With r²SCAN on HSE06 geometries, we obtain for Be on Si's site in diamond cubic Si [Fd-3m] (charge -1, spin 1/2, about Cs symmetry, nucleus: Si with 1 Be at 2.21 Å and 3 Si at 2.35 to 2.38 Å, 3.64 Å from the atom with the most spin, mean of 2 alike) (remark: probably depends on the cell's size; the isotropic part lacks core polarization) an isotropic hyperfine constant a(²⁹Si) of -10.8 MHz and an anisotropic part b of the silicon-29 hyperfine interaction (where A∥ = a + 2b) of -3.46 MHz. Calculations on a pair made of an oxygen vacancy and nitrogen on the oxygen site in monoclinic gallium sesquioxide (on the O site with 4 Ga neighbours at a mean 2.01 Å and the O site with 3 Ga neighbours at a mean 1.87 Å, net spin 0 μB at charge +3 and 1 μB at charge +2) with HSE06 hybrid DFT (remark: a lower electronic state was found; the pair isn't bound at some charges; the host also self-traps holes; such barriers missed their lab check, and real ones can be far lower) yield a hole capture barrier Eb (classical, CCD, initial charge state q = +2) of 0.41 eV. With rev-vdW-DF2, we obtain for HI* → H* + I* on CH2CHCHCH2-precovered Ru(0001) (2.0 CH2CHCHCH2/nm²) (1.02 nm² cell) (remark: this method missed its lab check on clean surfaces' barriers; any barrier to entering the layer is left out) an energy of the activated complex relative to the reactant in the gas phase of -0.58 eV. Calculations on Hf0.5Zr0.5O2:Sn (Pca2₁, Sn on 6.25% of cation sites) ((111) film at 0% biaxial strain, one quasi-random Hf15Zr15Sn2O64 cell, uniform polarization reversal through the tetragonal structure) with r²SCAN+rVV10 (remark: not checked against measurements) yield a ΔEsw (switching barrier) of 58.7 meV per formula unit, an E_reversed − E_initial (dopants fixed in place) of 1.3 meV per formula unit, a spontaneous polarization Ps (half the switched charge along c) of 52.2 μC/cm² and an out-of-plane component of the spontaneous polarization (Ps) of 30.5 μC/cm². Calculations on an O atom (bonded to 3 In; 3.41 Å from the defect) at interstitial H (charge -1; as H on metal; nearest metals In at 1.7 Å, In at 3.1 Å, In at 3.1 Å, In at 3.2 Å and In at 3.5 Å) in amorphous In2O3 with r2SCAN meta-GGA (remark: such values missed their lab check; a learned potential made the glass; usually not the lowest form at this charge; includes a lasting rearrangement of the glass) yield a C_Q (e²qQ/h) of ¹⁷O of 4.67 MHz and an asymmetry parameter of the nuclear quadrupole interaction of 0.18. Calculations on a surface Si atom (bonded to 4 O, and to Cl of the adsorbate; 1.1 Å below the adsorbate-free surface's top heavy atom) beside intact adsorbed HfCp2Cl2 on SiO2 (amorphous, dried, strained and exposed Si, free OH: 1.4/nm²) (coverage 0.69 per nm²) with r²SCAN ΔSCF on r²SCAN+rVV10 geometries (remark: its lab check passed, but had no case like this; one small patch, and a learned potential made the glass; the surface is metastable, as it has a lower form) yield a Si 2p3/2 BE (vs. E_vac of the adsorbate-free surface, one-point calibration to experiment) of 109.10 eV, an EB(Si 2p3/2) − EB(substrate Si 2p3/2) of 0.29 eV, an initial-state contribution to the Si 2p3/2 core-level shift relative to the substrate peak of 0.78 eV and a final-state relaxation term in BE(Si 2p3/2) − BE(substrate Si 2p3/2) of -0.49 eV. With r2SCAN meta-GGA, we obtain for an added Rh atom in HfB2 [P6/mmm] (having taken the site of one B, which it pushed off) a Rh magnetic moment of 0 Bohr magnetons, an Ω_rel of 28.5 Å^3, a shortest rhodium-boron distance of 2.02 Å and a shortest rhodium-hafnium distance of 2.62 Å. Calculations on S on Se's site in MgZnSe2 [P-4m2] (an ordered alloy, with the pure elements as reservoirs) with r²SCAN+rVV10 with HSE06 band edges (remark: not checked against measurements) yield a formation energy ΔEf with the Fermi level at the center of the bandgap of -0.28 eV and a lowest-formation-energy charge state at midgap of 0.00 e.